clean Mo(110) surface versus an a-SiO2 surface with 4.1 OH groups per nm², initial uptake of MoCl5 after the inhibitor pentanenitrile (100 Pa; a layer with a one-molecule gap in each cell wherever it stays), precursor pressure at the surface 10 Pa
functional: transition-state theory on rev-vdW-DF2//r2SCAN+rVV10 (no better than guessing on published processes)
remark: this method missed its lab check on sticking probabilities; first steps on ideal surfaces, not a film's selectivity; one patch of a glass that a learned potential made; the slab has a lower form; this approach missed its lab check on selectivity; uptake on Mo(110) may be too high; uptake on SiO2 may be too low
log10 of the uptake rate on Mo(110) over that on SiO2 (250 °C): 2.0
log10 of the uptake rate on Mo(110) over that on SiO2 (400 °C): 2.5
log10 of the uptake rate on Mo(110) over that on SiO2 (550 °C): 2.8